compound  space group  case  method  remark  result
an extra Si atom in amorphous Pd80Si20  -  relaxed from the largest voids, mean over sites  PBEsol on r²SCAN geometries  the same calculation in r2SCAN missed its lab check; a learned potential made the glass; some hops end in hardly any well; single hops understate the barrier to diffusion  lowest single-hop migration barrier 0.50 eV
a free-standing (101) film of 6 cation layers cut from polar orthorhombic (Pca21) Hf0.5Zr0.5O2  -  polar axis c, Hf and Zr in alternate planes, with 3 H2O taken up on each face and 1 × (H⁺ taken off on the positive face and H⁺ added on the negative face) per 37 Å² cell  HSE06 on r²SCAN+rVV10 geometries  not checked against measurements; the bare film is only metastable  energy change per cell on H2O uptake, relative to the bare film (negative if favourable) -7.996 eV
a free-standing (110) film of 8 cation layers cut from cubic (fluorite, Fm-3m) CeO2  -  with 2 HCl taken up on each face per 42 Å² cell  r²SCAN+rVV10  the same calculation in HSE06 missed its lab check; sensitive to the arrangement of H; the k-mesh can miss a band edge  IP (bulk VBM, higher-vacuum-level side) 7.81 eV; depth of the bulk valence band maximum below the lower of the two surface vacuum levels 7.61 eV
uncovered (110) surface of TiO2 with the rutile structure  -  ordered monolayer of the phosphonic acid C2H7O3P (R-PO(OH)2 → RPO3H* + H*, R = ethyl, H* on a surface anion)  BEEF-vdW on rev-vdW-DF2 geometries  not checked against measurements; sensitive to the slab's thickness; a small difference, which magnifies errors; at one density or more, protons moved, so the layer isn't quite the equation's product  ΔE_rxn per additional molecule for a coverage change from 2.61 to 3.49 nm⁻² (exothermic if negative) -1.1 eV
the reaction SiI4* → SiI3* + I* on Si-terminated Mo5Si3(110)  -  -  harmonic transition-state theory on rev-vdW-DF2  this method missed its lab check on barriers; the barrier may be too low, as DFT didn't follow the whole path; it probably has a faster way to split  log10 k_f(200 °C) in s⁻¹ 9.8; log10 k_f(300 °C) in s⁻¹ 10.3; log10 k_f(400 °C) in s⁻¹ 10.7; log10(k_rev/s⁻¹) at 300 °C, per site at unit coverages 5.0; log10 of the reaction probability per incident gas molecule at 300 °C 0.0
reaction Ir(EtCp)(cod)* → Ir(EtCp)* + cod* on Ir(111) precovered with 3.7 CO per nm²  -  1.61 nm² cell, cod: 1,5-cyclooctadiene  rev-vdW-DF2  the barrier may be too high, as the path starts above the reactants' lowest state; a lower path, on which other bonds change too, may exist; DFT didn't follow the whole path  Ir–C distance in the transition state, breaking bond 2.27 Å; ν_imag of the transition state (magnitude, slab frozen) 157 cm^-1; q_ads(TS), net Bader charge 0.61 e; ΔZPE‡ (forward) -0.13 eV
hydroxylated α-Al2O3(0001) slab carrying 15.3 bridging OH groups per square nanometer of surface  -  C atom (in C9H24N3Zr; bonded to 3 H and C; one of 3 alike) of the adsorbed product of the step O-H* + Zr(NEtMe)4 → O-Zr(NEtMe)3* + HNEtMe, coverage 0.73 × 10¹⁴ cm⁻²  PBEsol ΔSCF on r²SCAN+rVV10 geometries  not checked against measurements; the product may have lower forms  core-level C 1s binding-energy shift relative to C bonded to 3 H and C in gaseous Zr(NEtMe)4 -1.33 eV
GaN  F-43m  in shear on (111) along [1-10], other stresses relaxed  HSE06 on r²SCAN geometries  the same calculation in r2SCAN missed its lab check  τ_ideal (est. at r2SCAN γ_peak) 18.3 GPa
β-Ga2O3  C2/m  Be on Ga's site, on the Ga site with 4 O neighbours at a mean 1.84 Å, net spin 2 μB at charge +1 and 1 μB at charge 0  r2SCAN meta-GGA  the same atoms are lower as another defect; one charge would lose its carrier to a band; such energies were too low in their lab check  vertical photoluminescence energy for electron capture at charge +1 2.39 eV
SiH3N(CH3)2(ads) → N(CH3)2(ads) + SiH3(ads) on the Si-terminated (111) surface of NiSi2 at a CH2CHCH2 precoverage of 5.2 nm⁻²  -  supercell area of 1.15 nm²  optB88-vdW//rev-vdW-DF2  the same calculation in rev-vdW-DF2 missed its lab check on clean surfaces' barriers; the surface itself rearranges; the layer has a lower arrangement that the search missed; the barrier may be too high, as the path starts above the reactants' lowest state; the search may have missed a lower arrangement of the layer; the path may rise further; only an estimate, as no saddle converged  energy barrier for the surface reaction from the adsorbed initial state 2.56 eV
hydroxylated ZrO2(-111) (monoclinic) with 2.3 terminal OH, 2.3 bridging OH and 2.3 H2O per square nanometre  -  reaction O-H* + Ta(NMe2)5 → O-Ta(NMe2)4* + HNMe2 (first ligand exchange), 1.33 nm² supercell  r²SCAN+rVV10  -  ZPE(TS) − ZPE(adsorbed state) -0.05 eV; zero-point vibrational energy (ZPVE) correction to the TS energy, relative to the separated reactants -0.07 eV; ΔE_ZPE of adsorption, prior to reaction -0.01 eV; ZPE correction to the reaction energy, separated reactants → separated products 0.02 eV
hydroxylated (101) face of α-cristobalite SiO2 with 4.9 OH nm⁻² present as single silanols  -  band of the O-H stretch of hydrogen-bonded OH bonded to Ge (mixed with the O-H stretch of hydrogen-bonded OH bonded to Si; the lower in wavenumber of 2 such; one mode per cell) at the reacting site before the step Ge-O-H* + Hf(NMe2)4 → Ge-O-Hf(NMe2)3* + HNMe2 (earlier: GeCl4 binds at O-H and loses Cl as HCl, then H2O replaces the grafted group's Cl with OH, releasing HCl (three times)), 1.6 nm² surface cell  DFT (PBEsol)  -  mean internuclear distance r of the bonds taking part in the stretch 1.009 Å